Calculations on copper(I) tetrachloroaluminate (I-4, #82) with DFT-LDA yield a formation energy of -1.35 eV per atom. Calculations on BeMgSn2P4 (I-42m, #121) with HSE yield a theoretical smallest direct gap of 1.630 eV and a hole mass (harmonic mean over directions) of 0.266 m_e. With GGA-PBEsol, we obtain for Y2ZnNiB2N2 (P-4m2, #115) a formation energy of -1.06 eV per atom. With DFT-LDA, we obtain for TiCuGaAl (Pmmm, #47) (in the HfCuGaAl lattice) a density of states within about 0.2 eV of the Fermi level of 0.466 states/eV per atom and a mean Fermi velocity of 4.508 10⁵ m/s. Calculations on Li2ZnSiS2Te2 (C2, #5) with vdW-DF-C09 yield a formation energy of -0.81 eV per atom. Calculations on CsCuS (P63/mmc, #194) with r²SCANh yield a theoretical band gap of 1.22 eV. With PET-OMat-S+D3(BJ) (machine-learned potential), we obtain for Ba2Mg2SeS3 (Pmm2) (+1% uniaxial strain along [001]) a volume of 25.9 Å³ per atom. Calculations on CsNa2Sb (R-3m, #166) with HSE yield a density of 3.181 g/cm³, a mean distance to the nearest neighbour of 3.298 Å, a lattice constant a of 5.360 Å, a lattice constant c of 18.92 Å and a mean distance from the Sb site to its 6 nearest neighbours of 3.150 Å. With r²SCAN, we obtain for MgLaNi2Sb2 (P-3m1, #164) (in the MgLaNi2As2 lattice) a lowest optical phonon at the zone centre (negative if imaginary) of 91.58 cm⁻¹. Calculations on mercury peroxide (Pa-3, #205) (P = 15 GPa) with DFT-LDA yield a lowest optical phonon at the zone centre (negative if imaginary) of -39.90 cm⁻¹. With OFR2, we obtain for Ti4CuZn (P4/mmm) a theoretical band gap of 0.00 eV. With BEEF-vdW, we obtain for Sr2BiH2 (I4/mmm) a density of states within about 0.4 eV of the Fermi level of 0.169 states/eV per atom. Calculations on Cs2CuPbF6 (Fm-3m, #225) with SevenNet-l3i5 (machine-learned potential) yield a formation energy of -2.33 eV per atom. With r²SCAN, we obtain for LaRhH6 (R-3m, #166) a bulk modulus of 71 GPa. Calculations on VSnS3Se (P3m1, #156) with DFT-LDA yield a density of states within about 0.2 eV of the Fermi level of 0.323 states/eV per atom, a spin polarisation near the Fermi level of 44.86 % and a largest spin moment on one atom of 0.929 μB. Calculations on RbMgAsBr6 (P312, #149) with PET-OMat-S (machine-learned potential) yield a formation energy of -1.24 eV per atom. Calculations on NaLuSe2 (R-3m, #166) with PBEsol+SOC yield a theoretical band gap of 1.53 eV. With PBEsol+D3(BJ)-ATM, we obtain for Cd4SSe2Te (P-4m2, #115) (P = 2 GPa) (remark: without LO-TO splitting) a highest zone-center phonon frequency of 282 cm⁻¹. Calculations on MgTiAgIn (P4mm, #99) with PET-OMat-S (machine-learned potential) yield a lowest optical phonon at the zone centre (negative if imaginary) of 81.73 cm⁻¹. Calculations on In6Al2O (Fm-3m, #225) (in the Sc6Al2O lattice) with r²SCAN yield a lowest optical phonon at the zone centre (negative if imaginary) of -51.28 cm⁻¹. With HSE, we obtain for Mo3Cu (Pm-3n, #223) (remark: doubtful: the average over energy may be far from the value at the Fermi level itself, and can even change the other way) a density of states within about 0.2 eV of the Fermi level of 0.693 states/eV per atom. With GGA-PBEsol, we obtain for B4P3Sb (P3m1) a lowest optical phonon at the zone centre (negative if imaginary) of 104.0 cm⁻¹. Calculations on CrGa2S4 (P-3m1, #164) with rVV10 yield a lowest optical phonon at the zone centre (negative if imaginary) of 26.29 cm⁻¹. Calculations on Hg2SiS4 (I-42m, #121) with HSE yield a mean electron effective mass of 0.21 electron masses. With r²SCAN+D3(BJ), we obtain for CdI2-type hafnium disulphide (+1.5% biaxial strain in (0001), no Poisson relaxation) a lowest optical phonon at the zone centre (negative if imaginary) of 154.1 cm⁻¹. Calculations on Sn3Si7 (Imm2, #44) with DFT-LDA yield a formation energy of 0.13 eV per atom. With r²SCAN, we obtain for Sb3Al3N2As4 (P3m1, #156) a density of 4.758 g/cm³, a mean distance to the nearest neighbour of 2.339 Å, a lattice constant a of 3.954 Å, a lattice constant c of 19.95 Å and a mean distance from the Sb site to its first shell of neighbours of 2.480 Å. With GGA-PBEsol, we obtain for WNi2 (Immm, #71) (remark: without LO-TO splitting) a highest zone-center phonon frequency of 269 cm⁻¹. With r²SCAN, we obtain for TiMo2 (Cmme, #67) a density of 8.300 g/cm³, a mean distance to the nearest neighbour of 2.695 Å, a lattice constant a of 3.149 Å, a lattice constant b of 4.545 Å, a lattice constant c of 13.41 Å and a mean distance from the Ti site to its 14 nearest neighbours of 2.971 Å. Calculations on NaFeS3 (R-3) (+1% biaxial strain in the (0001) plane) with GGA-PBEsol (remark: without LO-TO splitting) yield a highest zone-center phonon frequency of 425 cm⁻¹. Calculations on TaAgAl (Imma, #74) with optPBE-vdW yield a formation energy of 0.04 eV per atom. With r²SCAN, we obtain for Ta6RuCo (Pm-3, #200) a resistivity at 300 K of 28.4 μΩ cm.